{"compound": "CaSi in contact with Si (110), with As segregation", "method": "r2SCAN with HSE06 band edges", "remark": "this method failed a lab check: a barrier's change on adding atoms", "electron barrier [eV]": 0.466, "hole barrier [eV]": 0.653}
{"compound": "Tl (10-10)/single-layer GaSe junction", "method": "r2SCAN+rVV10 with HSE06 band edges", "remark": "this method failed a lab check: a barrier's change between two contacts, against spectra", "electron barrier [eV]": 0.519, "hole barrier [eV]": 2.47}
{"compound": "tetragonal Zr2Si (101)/hexagonal AlN (10-10) interface", "method": "r2SCAN+rVV10 with HSE06 band edges", "remark": "this method failed a lab check: a barrier's change between two metals on one substrate", "electron barrier [eV]": 2.50, "hole barrier [eV]": 3.14}
{"compound": "tetragonal MoO2 (100)/trigonal AlPO4 (10-10) interface", "method": "r2SCAN+rVV10 with HSE06 band edges", "remark": "this method failed a lab check: a barrier's change between two metals on one substrate", "electron barrier [eV]": 1.17, "hole barrier [eV]": 6.67}
{"compound": "cubic LaRu2 (110)/cubic ZnS (110) interface", "method": "r2SCAN+rVV10 with HSE06 band edges", "remark": "this method failed a lab check: a barrier's change between two metals on one substrate", "electron barrier [eV]": 1.45, "hole barrier [eV]": 1.96}
{"compound": "Pnnm CrB4(101) on P-3m1 BaMg2As2(0001)", "method": "r2SCAN+rVV10 with HSE06 band edges", "remark": "this method failed a lab check: a barrier's change between two metals on one substrate", "electron barrier [eV]": 0.424, "hole barrier [eV]": 1.15}
{"compound": "I4/mmm In(101) on P63/mmc LiNbO2(0001)", "method": "r2SCAN+rVV10 with HSE06 band edges", "remark": "this method failed a lab check: a barrier's change between two metals on one substrate", "electron barrier [eV]": 2.16, "hole barrier [eV]": 0.195}
{"compound": "NbC in contact with CdSe (0001)", "method": "r2SCAN with HSE06 band edges", "remark": "this method failed a lab check: a barrier's change between two contacts on one III–V crystal; this method failed a lab check: a barrier's change between two nitrides or other such compounds on Si or Ge", "electron barrier [eV]": -0.500, "hole barrier [eV]": 1.91}
{"compound": "trigonal SiTe2 (01-11)/NaCl-type NaH (100) interface", "method": "r2SCAN+rVV10 with HSE06 band edges", "remark": "this method failed a lab check: a barrier's change between two metals on one substrate", "electron barrier [eV]": 4.39, "hole barrier [eV]": 0.502}
{"compound": "Cu (100)/single-layer ZrS2 junction", "method": "r2SCAN+rVV10 with HSE06 band edges", "remark": "this method failed a lab check: a barrier's change between two contacts, against spectra", "electron barrier [eV]": 0.355, "hole barrier [eV]": 1.63}
{"compound": "Os on BeTe(001)", "method": "r2SCAN with HSE06 band edges", "remark": "this method failed a lab check: a barrier's change between two contacts on one III–V crystal; this method failed a lab check: a barrier's change between two nitrides or other such compounds on Si or Ge", "electron barrier [eV]": 2.20, "hole barrier [eV]": 0.203}
{"compound": "monolayer MoTe2 on HfN(100)", "method": "r2SCAN+rVV10 with HSE06 band edges", "remark": "this method failed a lab check: a barrier's change between two contacts, against spectra", "electron barrier [eV]": 0.515, "hole barrier [eV]": 0.861}
{"compound": "Cu on Cd2SeTe(001)", "method": "r2SCAN with HSE06 band edges", "remark": "this method failed a lab check: a barrier's change between two contacts on one III–V crystal; this method failed a lab check: a barrier's change between two nitrides or other such compounds on Si or Ge", "electron barrier [eV]": -0.00901, "hole barrier [eV]": 1.11}
{"compound": "Ag (111)/HfO2 (001) (baddeleyite type) interface", "method": "r2SCAN+rVV10 with HSE06 band edges", "electron barrier [eV]": 1.62}
{"compound": "α-Al (111)/orthorhombic CaCl2 (010) interface", "method": "r2SCAN+rVV10 with HSE06 band edges", "remark": "this method failed a lab check: a barrier's change between two metals on one substrate", "electron barrier [eV]": 2.83, "hole barrier [eV]": 4.22}
{"compound": "fcc Cu (110)/cubic BaZrO3 (100) interface, lattice match 3", "method": "r2SCAN+rVV10 with HSE06 band edges", "remark": "this method failed a lab check: a barrier's change between two metals on one substrate", "electron barrier [eV]": 1.23, "hole barrier [eV]": 3.45}
{"compound": "P4/mmm BaNb7O9(001) on Fm-3m NaBr(100)", "method": "r2SCAN+rVV10 with HSE06 band edges", "remark": "this method failed a lab check: a barrier's change between two metals on one substrate", "electron barrier [eV]": 2.29, "hole barrier [eV]": 3.05}
{"compound": "YSi on SiGe(110)", "method": "r2SCAN with HSE06 band edges", "electron barrier [eV]": 0.707, "hole barrier [eV]": 0.327}
{"compound": "rutile IrO2 (110)/rock-salt MgO (100) interface", "method": "r2SCAN+rVV10 with HSE06 band edges", "remark": "this method failed a lab check: a barrier's change between two metals on one substrate", "electron barrier [eV]": 4.48, "hole barrier [eV]": 2.21}
{"compound": "Fe (110)/orthorhombic perovskite-structured LaScO3 (100) interface", "method": "r2SCAN+rVV10 with HSE06 band edges", "electron barrier [eV]": 1.70}
{"compound": "In(101) on ThO2(111) (fluorite structure)", "method": "r2SCAN+rVV10 with HSE06 band edges", "electron barrier [eV]": 2.14}
{"compound": "fcc Pd (111)/tetragonal ZrO2 (101) interface", "method": "r2SCAN+rVV10 with HSE06 band edges", "remark": "this method failed a lab check: a barrier's change between two metals on one substrate", "electron barrier [eV]": 2.50, "hole barrier [eV]": 3.20}
{"compound": "α-Ti3AlC2 (0001)/cubic BAs (110) interface", "method": "r2SCAN+rVV10 with HSE06 band edges", "remark": "this method failed a lab check: a barrier's change between two metals on one substrate", "electron barrier [eV]": 1.18, "hole barrier [eV]": 0.577}
{"compound": "Y3Si5 in contact with InAs (110)", "method": "r2SCAN with HSE06 band edges", "remark": "this method failed a lab check: a barrier's change between two contacts on one III–V crystal; this method failed a lab check: a barrier's change between two nitrides or other such compounds on Si or Ge", "electron barrier [eV]": -0.665, "hole barrier [eV]": 0.914}